Computed values

With scalar-relativistic r²SCAN, we obtain for a pair of neutral He and Si atoms in vacuum (lowest-energy state found, separate α and β spatial orbitals) a net number of unpaired spins (2 Å apart) of 2, a net number of unpaired spins (2.2 Å apart) of 2, a net number of unpaired spins (2.4 Å apart) of 2 and a net number of unpaired spins (2.6 Å apart) of 2. With r²SCAN+rVV10, we obtain for a proton bound to O at the head-to-tail 90° domain wall on (011) in polar orthorhombic (Pca21) HfO2 (a twin that exchanges b and c, by the operation (a,c,b), charge +1, defect at (0.25, 0.75, 0.75) of the non-polar parent's cell, 3-fold O site, one defect per 74 Å² of wall, wall moving with oxygen staying in its cation tetrahedron) (remark: not checked against measurements) a barrier for the same area of wall without the defect of 0.069 eV. Calculations on a free-standing (010) film of 6 cation layers cut from non-polar orthorhombic (Pbcn) Hf0.5Zr0.5O2 (indexed on a 4.9 × 5.7 × 5.2 Å cell, Hf and Zr in alternate planes, bare) with HSE06 on r²SCAN+rVV10 geometries (remark: not checked against measurements; the k-mesh can miss a band edge) yield an electron affinity (from the bulk band edge, face with the higher vacuum level) of 2.45 eV and an electron affinity (from the bulk band edge, face with the lower vacuum level) of 2.14 eV. With LC-ωPBE-D3(BJ)/SMD//B3LYP-D4 with no outer waters, we obtain for the aqueous conversion of [Co(H3SiO4)(OH)(H2O)4] (octahedral, quartet, ligand bound by 1 O, protonated at O ×3) to [Co(H3SiO4)(OH)(H2O)2] (tetrahedral, quartet, ligand bound by 1 O, protonated at O ×3) (balanced by liquid water; ligand, in any protonation state: silicate) (remark: not checked against measurements) a standard Gibbs energy change at 25 °C of -10.9 kJ/mol. Calculations on a pair of neutral O and Pt atoms in vacuum (pair energy minus the sum of the isolated-atom energies, lowest state found) with scalar-relativistic r²SCAN (remark: not checked against measurements) yield an interaction energy (0.2 Å apart) of 9730.9 eV, an interaction energy (0.25 Å apart) of 6004.9 eV, an interaction energy (0.3 Å apart) of 3888.3 eV, an interaction energy (0.35 Å apart) of 2597.0 eV, an interaction energy (0.4 Å apart) of 1799.5 eV and an interaction energy (0.45 Å apart) of 1285.9 eV. With r²SCAN on HSE06 geometries, we obtain for a defect pair of a H interstitial and a Ti dopant on a Si site in β-Si3N4 (space group P63/m) (charge -2, spin 1/2, about Cs symmetry, nucleus: Ti with 1 H at 1.78 Å and 4 N at 1.93 to 2.07 Å, part of the defect and with the most spin) (remark: transition-metal guests' couplings missed their lab check; the orbital term is left out, and may be large; in a test radical the isotropic part was over 25% off the all-electron value) an axial ⁴⁷Ti hyperfine coupling b (A∥ = a + 2b) of 13.9 MHz. Calculations on the reaction SiF2CH3* → CH3* + SiF2* on Si-terminated Mo5Si3(110) with harmonic transition-state theory on rev-vdW-DF2 (remark: this method missed its lab check on barriers) yield a log10 of the forward rate constant in s⁻¹ (200 °C) of 1.1, a log10 of the forward rate constant in s⁻¹ (300 °C) of 3.1, a log10 of the forward rate constant in s⁻¹ (400 °C) of 4.5 and a log10 of the backward rate constant in s⁻¹ (300 °C, per site at unit coverages) of 2.8. Calculations on the gas-phase reaction InBr3(NHMe2) → InBr3 + HNMe2 with PBE0-D3(BJ) (remark: this method missed its lab check) yield a bond dissociation enthalpy at 298 K of 133.5 kJ/mol and a reaction entropy at 298 K and 1 bar of 162 J/(mol K). With detailed balance with unit sticking on optB88-vdW//rev-vdW-DF2, we obtain for HCN on Al/Sc-terminated Al3Sc(111) (remark: the same calculation in rev-vdW-DF2 missed its lab check on binding energies) a log10 of the desorption rate constant in s⁻¹ (200 °C) of -2.0, a log10 of the desorption rate constant in s⁻¹ (300 °C) of 1.3 and a log10 of the desorption rate constant in s⁻¹ (400 °C) of 3.6. Calculations on the Σ99 (771)[1-10] symmetric tilt grain boundary in rock-salt TiN with r2SCAN meta-GGA (remark: a lower structure may exist) yield a shortest N-N distance of 2.76 Å, a shortest N-Ti distance of 1.97 Å and a shortest Ti-Ti distance of 2.69 Å. Calculations on the surface reaction RuF5(ads) + SiH3(ads) → RuF4(ads) + SiH3F(ads) on Ru(0001) with r²SCAN+rVV10//rev-vdW-DF2 (remark: the same calculation in rev-vdW-DF2 missed its lab check; a lower path, on which other bonds change too, may exist; a reactant or product has no intact minimum; further bonds break past the saddle) yield an activation barrier from the separately adsorbed reactants of 1.02 eV. With optB88-vdW//rev-vdW-DF2, we obtain for the reaction Cu(iPr-amd)* → Cu(CH3CH(CH2)NC(CH3)NCH(CH3)CH3)* + H* on Al-terminated θ-CuAl2(001) precovered with 15.9 Al per nm² (1.83 nm² cell, iPr-amd: N,N'-diisopropylacetamidinate) (remark: the same calculation in rev-vdW-DF2 missed its lab check on clean surfaces' barriers) an activation barrier from the adsorbed reactant of 2.07 eV and an energy of the transition state relative to the gas-phase reactant of -2.63 eV. With r2SCAN meta-GGA, we obtain for Lu2Ni12As7 (space group P-6) (r2SCAN structure) a product ρλ of resistivity and mean free path (constant mean free path, along a) of 50.9 ×10⁻¹⁶ Ω m², a product ρλ of resistivity and mean free path (constant mean free path, along c) of 14.1 ×10⁻¹⁶ Ω m² and a product ρλ of resistivity and mean free path (constant mean free path, from the conductivity's mean over directions) of 27.2 ×10⁻¹⁶ Ω m². With ωB97M-V//ωB97X-D3(BJ), we obtain for the unimolecular decomposition of the free SnHBr2 cation to H + SnBr2⁺ (remark: not checked against measurements) a dissociation energy at 0 K of 2.64 eV. With HSE06 hybrid DFT, we obtain for the (100) twin boundary in β-Ga2O3 (remark: not checked against measurements) a work of separation of 1.08 J/m². With r²SCAN+rVV10, we obtain for monoclinic (P21/c) ZrO2 with N on 3.12% of the anion sites and F on 3.12% of the anion sites (no external stress, supercell composition Zr32O60N2F2) a density of 5.810 g/cm³ and an effective polar phonon frequency of 351 cm-1.